{"compound": "TiAlAs", "space_group": "Fdd2", "system": "+1.2% biaxial strain in the (001) plane", "method": "optB88-vdW", "volume [Å^3/atom]": 16.4}
{"compound": "AuAsO₂", "space_group": "R-3m, no. 166", "method": "MACE-MPA-0 (machine-learned potential)", "Hill-averaged shear modulus G_H [GPa]": 26.59, "isotropic Young's modulus in the Voigt–Reuss–Hill (VRH) scheme [GPa]": 72.53, "elastic stiffness c11 [GPa]": 112.9, "elastic stiffness c12 [GPa]": 60.30, "elastic stiffness c13 [GPa]": 75.42, "elastic stiffness c33 [GPa]": 181.1}
{"compound": "famatinite Cu₃SbS₄", "system": "under biaxial strain of +1% in the (001) plane", "method": "DFT-PBEsol", "calculated bandgap [eV]": 0.00, "experimental value": "unstrained Cu3SbS4 (famatinite, I-42m): band gap = 0.74 eV (298 K)"}
{"compound": "NdCd", "space_group": "Pm-3m, no. 221", "method": "DFT-PBE", "net magnetic moment μ [Bohr magnetons per atom]": 1.99}
{"compound": "AlBN2", "space_group": "P3m1", "system": "-3% biaxial strain in the (0001) plane", "method": "PET-MAD-S 1.6 (machine-learned potential)", "volume [Å^3/atom]": 7.7}
{"compound": "RuPdIr₂Ge₄", "space_group": "Pm, no. 6", "method": "DFT-PBE", "calculated bandgap [eV]": 0.00}
{"compound": "Pb₂HfSnO₆", "space_group": "Pmm2, no. 25", "method": "mBJ", "calculated E_g^dir [eV]": 3.457}
{"compound": "ordered Hf₀.₂₅Ti₀.₇₅O₂", "space_group": "C222, no. 21", "method": "PBEsol+U", "effective mass of electrons [mₑ]": 0.73}